First-principles data

When the lanthanum palladium telluride La2Pd2Te in P4/mbm, no. 127 is calculated with r²SCAN+rVV10, the Im ε_inter at ħω = 0.5 eV is 23, the Im ε_inter at ħω = 0.75 eV is 25, the Im ε_inter at ħω = 1 eV is 30, the Im ε_inter at ħω = 1.25 eV is 37, the Im ε_inter at ħω = 1.5 eV is 18 and the Im ε_inter at ħω = 2 eV is 16. We ran r²SCAN on intermetallic Ti2Pd9Ag in P4/mmm, no. 123 and found that its Im ε_inter at ħω = 3 eV is 21 and its Im ε_inter at ħω = 5 eV is 6.0. When intermetallic DyCu3Ga2 in P6/mmm, no. 191 is calculated with r²SCAN, the Im ε_inter at ħω = 3 eV is 12 and the Im ε_inter at ħω = 5 eV is 7.6. When intermetallic Mg5Pd in P-62m, no. 189 is calculated with r²SCAN, the Im ε_inter at ħω = 3 eV is 6.5 and the Im ε_inter at ħω = 5 eV is 2.6. We ran r²SCAN on intermetallic CoGa3 in Pnma, no. 62 and found that its Im ε_inter at ħω = 0.5 eV is 51, its Im ε_inter at ħω = 0.75 eV is 39, its Im ε_inter at ħω = 1 eV is 20, its Im ε_inter at ħω = 1.25 eV is 17, its Im ε_inter at ħω = 1.5 eV is 17 and its Im ε_inter at ħω = 2 eV is 22. We ran r²SCAN on the yttrium hafnium arsenide YHfAs2 in R-3m, no. 166 and found that its Im ε_inter at ħω = 0.5 eV is 11, its Im ε_inter at ħω = 0.75 eV is 11, its Im ε_inter at ħω = 1 eV is 7.1, its Im ε_inter at ħω = 1.25 eV is 5.5, its Im ε_inter at ħω = 1.5 eV is 5.4 and its Im ε_inter at ħω = 2 eV is 7.3. We ran r²SCAN on the scandium zirconium arsenide Sc3ZrAs4 in Cmmm, no. 65 and found that its Im ε_inter at ħω = 0.5 eV is 5.4, its Im ε_inter at ħω = 0.75 eV is 6.1, its Im ε_inter at ħω = 1 eV is 8.6, its Im ε_inter at ħω = 1.25 eV is 8.5, its Im ε_inter at ħω = 1.5 eV is 9.3 and its Im ε_inter at ħω = 2 eV is 11. When Zr5BiP2 in I4/mcm is calculated with r²SCAN, the Im ε_inter at ħω = 0.5 eV is 52, the Im ε_inter at ħω = 0.75 eV is 47, the Im ε_inter at ħω = 1 eV is 45, the Im ε_inter at ħω = 1.25 eV is 33, the Im ε_inter at ħω = 1.5 eV is 25 and the Im ε_inter at ħω = 2 eV is 16. We ran r²SCAN on the scandium ruthenium gallium silicide Sc2Ru5GaSi2 in P4/mbm, no. 127 and found that its Im ε_inter at ħω = 0.5 eV is 48, its Im ε_inter at ħω = 0.75 eV is 19, its Im ε_inter at ħω = 1 eV is 18, its Im ε_inter at ħω = 1.25 eV is 15, its Im ε_inter at ħω = 1.5 eV is 13 and its Im ε_inter at ħω = 2 eV is 15. We ran r²SCAN on intermetallic CaAgZn in Pnma, no. 62 and found that its Im ε_inter at ħω = 0.5 eV is 66, its Im ε_inter at ħω = 0.75 eV is 44, its Im ε_inter at ħω = 1 eV is 22, its Im ε_inter at ħω = 1.25 eV is 18, its Im ε_inter at ħω = 1.5 eV is 21 and its Im ε_inter at ħω = 2 eV is 15. When intermetallic Ti3Nb2Mo3 in Immm, no. 71 is calculated with r²SCAN, the Im ε_inter at ħω = 0.5 eV is 123, the Im ε_inter at ħω = 0.75 eV is 66, the Im ε_inter at ħω = 1 eV is 39, the Im ε_inter at ħω = 1.25 eV is 30, the Im ε_inter at ħω = 1.5 eV is 27 and the Im ε_inter at ħω = 2 eV is 27. We ran r²SCAN on Nb3AsN in Cmcm, no. 63 and found that its Im ε_inter at ħω = 3 eV is 18 and its Im ε_inter at ħω = 5 eV is 9.8. When ZrP2Se in Pm, no. 6 is calculated with r²SCAN+rVV10, the Im ε_inter at ħω = 0.5 eV is 0.00, the Im ε_inter at ħω = 0.75 eV is 0.02, the Im ε_inter at ħω = 1 eV is 1.2, the Im ε_inter at ħω = 1.25 eV is 19, the Im ε_inter at ħω = 1.5 eV is 22 and the Im ε_inter at ħω = 2 eV is 12. We ran r²SCAN on intermetallic HfCu2Zn2 in Pmmn, no. 59 and found that its Im ε_inter at ħω = 3 eV is 13 and its Im ε_inter at ħω = 5 eV is 7.9. When Rh2Ga3 in P-3m1 is calculated with r²SCAN, the Im ε_inter at ħω = 3 eV is 8.4 and the Im ε_inter at ħω = 5 eV is 7.1. We ran r²SCAN on CoZnSb in F-43m and found that its Im ε_inter at ħω = 0.5 eV is 37, its Im ε_inter at ħω = 0.75 eV is 12, its Im ε_inter at ħω = 1 eV is 11, its Im ε_inter at ħω = 1.25 eV is 17, its Im ε_inter at ħω = 1.5 eV is 14 and its Im ε_inter at ħω = 2 eV is 17. We ran r²SCAN on the praseodymium rhodium silicide PrRh2Si2 in I4/mmm, no. 139 and found that its Im ε_inter at ħω = 0.5 eV is 44, its Im ε_inter at ħω = 0.75 eV is 41, its Im ε_inter at ħω = 1 eV is 31, its Im ε_inter at ħω = 1.25 eV is 24, its Im ε_inter at ħω = 1.5 eV is 20 and its Im ε_inter at ħω = 2 eV is 15. When Ti6C2ON3 in C2/m, no. 12 is calculated with r²SCAN, the Im ε_inter at ħω = 0.5 eV is 49, the Im ε_inter at ħω = 0.75 eV is 61, the Im ε_inter at ħω = 1 eV is 51, the Im ε_inter at ħω = 1.25 eV is 26, the Im ε_inter at ħω = 1.5 eV is 14 and the Im ε_inter at ħω = 2 eV is 6.0. We ran r²SCAN on Ca3Pd2Ge3 in Cmcm and found that its Im ε_inter at ħω = 0.5 eV is 42, its Im ε_inter at ħω = 0.75 eV is 30, its Im ε_inter at ħω = 1 eV is 30, its Im ε_inter at ħω = 1.25 eV is 17, its Im ε_inter at ħω = 1.5 eV is 11 and its Im ε_inter at ħω = 2 eV is 14. We ran r²SCAN on intermetallic PuNi in Cmcm, no. 63 and found that its Im ε_inter at ħω = 0.5 eV is 55, its Im ε_inter at ħω = 0.75 eV is 43, its Im ε_inter at ħω = 1 eV is 32, its Im ε_inter at ħω = 1.25 eV is 33, its Im ε_inter at ħω = 1.5 eV is 32 and its Im ε_inter at ħω = 2 eV is 24. We ran r²SCAN on the lanthanum zinc arsenide LaZnAs2 in P4/nmm, no. 129 and found that its Im ε_inter at ħω = 0.5 eV is 42, its Im ε_inter at ħω = 0.75 eV is 28, its Im ε_inter at ħω = 1 eV is 25, its Im ε_inter at ħω = 1.25 eV is 16, its Im ε_inter at ħω = 1.5 eV is 8.8 and its Im ε_inter at ħω = 2 eV is 5.6. When NbZr3C2N2 in R-3m, no. 166 is calculated with r²SCAN, the Im ε_inter at ħω = 0.5 eV is 52, the Im ε_inter at ħω = 0.75 eV is 42, the Im ε_inter at ħω = 1 eV is 16, the Im ε_inter at ħω = 1.25 eV is 7.7, the Im ε_inter at ħω = 1.5 eV is 4.0 and the Im ε_inter at ħω = 2 eV is 2.6. We ran r²SCAN+rVV10 on intermetallic PdBi3 in Im-3, no. 204 and found that its Im ε_inter at ħω = 3 eV is 14 and its Im ε_inter at ħω = 5 eV is 4.8. When intermetallic Sr2Ag2Au in C2/m, no. 12 is calculated with r²SCAN, the Im ε_inter at ħω = 3 eV is 5.2 and the Im ε_inter at ħω = 5 eV is 3.9. When intermetallic In6SnBi4 in P-6m2, no. 187 is calculated with r²SCAN+rVV10, the Im ε_inter at ħω = 3 eV is 11 and the Im ε_inter at ħω = 5 eV is 2.5. We ran r²SCAN on intermetallic Nb2VMo3 in P4/mmm, no. 123 and found that its Im ε_inter at ħω = 0.5 eV is 61, its Im ε_inter at ħω = 0.75 eV is 36, its Im ε_inter at ħω = 1 eV is 31, its Im ε_inter at ħω = 1.25 eV is 32, its Im ε_inter at ħω = 1.5 eV is 30 and its Im ε_inter at ħω = 2 eV is 23. We ran r²SCAN on the niobium cobalt boride NbCo2B2 in P2_1/m, no. 11 and found that its Im ε_inter at ħω = 3 eV is 19 and its Im ε_inter at ħω = 5 eV is 10. We ran r²SCAN on the copper chromium sulfide Cu3CrS4 in P-43m, no. 215 and found that its Im ε_inter at ħω = 3 eV is 5.8 and its Im ε_inter at ħω = 5 eV is 3.3. We ran r²SCAN on Zn2SrGeSi in I4mm, no. 107 and found that its Im ε_inter at ħω = 3 eV is 22 and its Im ε_inter at ħω = 5 eV is 7.8. We ran r²SCAN on V3SiC in Cmcm, no. 63 and found that its Im ε_inter at ħω = 0.5 eV is 66, its Im ε_inter at ħω = 0.75 eV is 56, its Im ε_inter at ħω = 1 eV is 41, its Im ε_inter at ħω = 1.25 eV is 38, its Im ε_inter at ħω = 1.5 eV is 30 and its Im ε_inter at ħω = 2 eV is 21. We ran r²SCAN on intermetallic CaAgGa in P-6m2, no. 187 and found that its Im ε_inter at ħω = 0.5 eV is 8.9, its Im ε_inter at ħω = 0.75 eV is 9.2, its Im ε_inter at ħω = 1 eV is 19, its Im ε_inter at ħω = 1.25 eV is 17, its Im ε_inter at ħω = 1.5 eV is 24 and its Im ε_inter at ħω = 2 eV is 9.7. We ran r²SCAN on intermetallic IrPdAl2 in Fm-3m, no. 225 and found that its Im ε_inter at ħω = 3 eV is 7.5 and its Im ε_inter at ħω = 5 eV is 5.2.